DFT results

## WSi<sub>2</sub>(112) surface reaction HCN* → CH* + N* (tetragonal structure, Si-terminated slab, 12.1 at./nm² of preadsorbed N), 1.24 nm² cell
r2SCAN+rVV10//rev-vdW-DF2 results
remark: the same calculation in rev-vdW-DF2 missed its lab check on clean surfaces' barriers; the layer has a lower arrangement that the search missed; the barrier may be too high, as the path starts above the reactants' lowest state; the saddle has no imaginary mode on a rigid slab; the surface itself rearranges; counts from the reactant's rearranged layer; the top may be too high, as its layer is in a higher form than the reactant's; may include a further rebuilding of the surface; a lower path, on which other bonds change too, may exist; the barrier may be too low, as DFT didn't follow the whole path
energy of the transition state less that on the clean surface, both relative to the gas: 0.25 eV

## N<sub>2</sub>H<sub>4</sub>(ads) → NH<sub>2</sub>NH(ads) + H(ads) on acetylacetonate-covered Rh(211) (1.7 ligands/nm²), 1.78 nm² cell, acac: acetylacetonate
RPBE//rev-vdW-DF2 results
remark: the clean surface's cell may differ in width
energy of the transition state less that on the clean surface, both relative to the gas: 0.21 eV

## the reaction Ir(CH2CHCH2)3* + H* → Ir(CH2CHCH2)2* + CH3CHCH2* on Ir(211) precovered with 5.5 H per nm², 1.82 nm² cell
rev-vdW-DF2 results
remark: this method missed its lab check on clean surfaces' barriers; only an estimate, as no saddle converged; the clean surface's cell may differ in width; the clean surface's value is doubtful
energy of the transition state less that on the clean surface, both relative to the gas: 1.57 eV

## splitting of surface-bound SiH<sub>2</sub>Cl<sub>2</sub> into surface-bound SiHCl<sub>2</sub> and H on the Co/Si-terminated (100) face of CoSi already carrying 13.7 adsorbed silicon atoms per square nanometer, 1.17 nm² cell
RPBE//rev-vdW-DF2 results
remark: it binds differently on the clean surface
energy of the transition state less that on the clean surface, both relative to the gas: 1.22 eV

## decomposition of SiH<sub>3</sub>Cl* to SiH<sub>2</sub>Cl* + H* over silicon-terminated TaSi<sub>2</sub>(10-12) with preadsorbed bromine (7.9 atoms/nm²), 1.53 nm² cell
RPBE//rev-vdW-DF2 results
remark: the layer has a lower arrangement that the search missed; the surface itself rearranges; may include a further rebuilding of the surface; it binds differently on the clean surface
energy of the transition state less that on the clean surface, both relative to the gas: 2.11 eV

## the reaction Ru(CH3)Cp(CO)2* → Ru(cyclo[CCHCHCHCH])(CH3)(CO)2* + H* on Ru(0001) precovered with 10.1 O per nm², 1.59 nm² cell
r2SCAN+rVV10//rev-vdW-DF2 results
remark: the same calculation in rev-vdW-DF2 missed its lab check on clean surfaces' barriers; it binds differently on the clean surface
energy of the transition state less that on the clean surface, both relative to the gas: 2.99 eV

## cleavage reaction N<sub>2</sub>H<sub>4</sub>(a) → 2 NH<sub>2</sub>(a) on the (CH<sub>3</sub>)<sub>3</sub>CN-covered Mo(321) facet (3.0 (CH<sub>3</sub>)<sub>3</sub>CN per square nanometre), 1.67 nm² cell
RPBE//rev-vdW-DF2 results
remark: the layer has a lower arrangement that the search missed; the layer rearranges into a higher form than its reference, and a lower one may exist; the search may have missed a lower arrangement of the layer; the clean surface's cell may differ in width
energy of the transition state less that on the clean surface, both relative to the gas: 0.92 eV

## the reaction Si2Cl6* → SiCl2SiCl3* + Cl* on Si-terminated tetragonal MoSi2(112) precovered with 3.0 (Cp) per nm², 1.65 nm² cell
RPBE//rev-vdW-DF2 results
remark: the layer rearranges into a higher form than its reference, and a lower one may exist; the search may have missed a lower arrangement of the layer; the clean surface's cell may differ in width; the clean surface's value is doubtful; it binds differently on the clean surface
energy of the transition state less that on the clean surface, both relative to the gas: 0.84 eV